Ba₃VO₆ (space group Cmc2₁, No. 36) | r²SCAN (remark: the magnetic order is undecided) | maximum magnetic moment on an individual atom 0.51 μB | spontaneous magnetization 0.06 T | magnetic energy difference ΔE = E_other − E_FM (lowest-energy other order) 1 meV per magnetic atom
1T-Li₂NiO₂ | Boltzmann equation in r²SCAN+U (remark: without scattering by spins) | κ_lat anisotropy ratio (max/min) at 300 K from BTE calculations using r2SCAN with a Hubbard U correction 1.48 | lowest directional κ_L at 300 K (r2SCAN+U, phonon BTE) 9.46 W/m·K | isotropically averaged lattice contribution to the thermal conductivity at 300 K (DFT+U, r2SCAN functional) 12.46 W/m·K